{"formula": "ordered In₀.₅Al₀.₅N", "sg": "P6̄m2", "case": "at a pressure of 4 GPa", "xc": "SCAN", "CBM effective mass [m0]": 0.17}